Simulation summary

At the DFT-PBEsol level, MoRh3Al2 in P4/mmm, No. 123 shows a stiffness matrix element C33 of 354.4 GPa, a stiffness matrix element C44 of 159.6 GPa, a Poisson's ratio ν_H in the Hill approximation of 0.263, a longitudinal sound speed in the polycrystalline material of 6.681 km s⁻¹, a transverse wave speed c_T in a polycrystalline solid of 3.788 km s⁻¹ and a θ_D from elastic constants of 526.8 K.
At the DFT (r2SCAN) level, WCrN in P4/nmm, No. 129 shows a theoretical E_gap of 0.00 eV.